Calculated properties

La2PaPuN6 [P2_1/c] was studied in r2SCAN, where its unsigned on-site spin magnetic moment (Pu, w/ SOC) equals 1.21 μB.

LiAmCl4 [I4_1/a] was studied in r2SCAN, where its unsigned on-site spin magnetic moment (Am, w/ SOC) equals 5.65 μB and its net spin magnetic moment including spin–orbit interaction equals 5.85 μB per formula unit.

Within r2SCAN+U, K2AgUCl8 [P2/m] is found to have an unsigned on-site spin magnetic moment (U, w/ SOC) of 1.03 μB and a net spin magnetic moment including spin–orbit interaction of 0.93 μB per formula unit.

RbTlFeCl4 [P-1] was studied in r2SCAN+U+rVV10, where its unsigned on-site spin magnetic moment (Fe, w/ SOC) equals 3.46 μB.

Li4CrNbW2O12 [P1] was studied in r2SCAN+U, where its unsigned on-site spin magnetic moment (Cr, w/ SOC) equals 2.39 μB.

Within r2SCAN+rVV10, Cs2RbUS4 [P2/m] is found to have an unsigned on-site spin magnetic moment (U, w/ SOC) of 1.07 μB.

Ni2Pd3Pt3 [Pmmm] was studied in r2SCAN, where its unsigned on-site spin magnetic moment (Ni, w/ SOC) equals 1.04 μB, its unsigned on-site spin magnetic moment (Pd, w/ SOC) equals 0.23 μB, its unsigned on-site spin magnetic moment (Pt, w/ SOC) equals 0.28 μB and its net spin magnetic moment including spin–orbit interaction equals 3.40 μB per formula unit.

Within r2SCAN+rVV10, AgOs2F12 [P-1] is found to have an unsigned on-site spin magnetic moment (Ag, w/ SOC) of 0.24 μB, an unsigned on-site spin magnetic moment (Os, w/ SOC) of 1.15 μB and a net spin magnetic moment including spin–orbit interaction of 4.83 μB per formula unit.